Calculated properties

compound  space group  case  theory  remark  result
CaSnO3  R-3  +2% biaxial (0001) strain at constant perpendicular cell length  GGA-PBEsol  -  softest optical mode frequency at q = 0 (negative if unstable) 146.5 cm⁻¹; ⟨ε∞⟩ 4.000; mean long-wavelength refractive index 2.000; optical anisotropy Δn (ne − no) -0.119
Ti2Rh  Fd-3m  -  r²SCAN  without LO-TO splitting  highest phonon wavenumber at q = 0 (without LO–TO splitting) 452 cm⁻¹
ordered NaGaS1.5Se0.5  C2  -  LDA  -  mean atomic volume 22.3 Å3/atom
CaV2O6  C2/m  +0.5% uniaxial strain along [001]  HSE  -  calculated lowest direct bandgap 4.532 eV